{"formula": "ScIn3S6", "sg": "P21/m", "xc": "HSE06", "theoretical maximum gap around the Fermi energy [eV]": 2.161, "theoretical gap between the highest occupied and lowest unoccupied levels [eV]": 2.161}
{"formula": "silver indium telluride (AgInTe2)", "sg": "I-42d", "case": "cobalt substitutional on silver, on 1 of 8 sublattice sites", "xc": "HSE06", "remark": "doubtful: the moment doesn't fit the electron count, so bands are partly filled on this k-mesh", "theoretical maximum gap around the Fermi energy [eV]": 0.541, "theoretical gap between the highest occupied and lowest unoccupied levels [eV]": 0.000, "total spin magnetic moment of the cell [μB]": 2.25, "maximum spin magnetic moment on a single atom [μB]": 2.082, "measured": "undoped AgInTe2 (chalcopyrite, I-42d): band gap = 0.95 eV"}
{"formula": "Cu2Al(001) surface", "sg": "I41/amd", "case": "11.1 Å slab", "xc": "HISS", "remark": "doubtful: it includes the strain energy of another functional's geometry", "surface energy per unit area [J m-2]": 1.50}
{"formula": "TiTaPtAl3", "sg": "Amm2", "xc": "PBEsol", "θD from the mean sound velocity [K]": 382.2}